DFT results

[r²SCAN] V₄LiNaO₈ (P1̄, no. 2): maximum local spin moment = 1.750 μB
[PBE] FeMnSb₂O₆ (Cm, no. 8): electronic density of states near the Fermi level (within about 0.2 eV) = 0.332 states/eV per atom, spin polarisation of the electronic states near the Fermi level = -56.00 %, maximum local spin moment = 3.558 μB
[r²SCAN] Ru₂YSi₂ (I4/mmm, no. 139): electronic density of states near the Fermi level (within about 0.2 eV) = 0.454 states/eV per atom
[GW (G0W0@PBE)] Ga₃P₂As (P3m1, no. 156): theoretical smallest valence-to-conduction band gap at the same k-point = 1.805 eV